Simulation summary

formula	case	theory	principal ¹³C hyperfine value (smallest in size) [MHz]	principal ¹³C hyperfine value (middle in size) [MHz]	principal ¹³C hyperfine value (largest in size) [MHz]	core-polarization part of the isotropic ¹³C hyperfine coupling [MHz]
4H-SiC	Zn atom occupying a Si lattice site, 4H polytype, charge +1, spin 3/2, on the hexagonal site of Si, about C3v symmetry, nucleus: C with 3 Si at 1.87 Å and 1 Zn at 2.08 Å, with the most spin, mean of 4 alike	HSE06	-0.75	-1.01	36.5	-16.5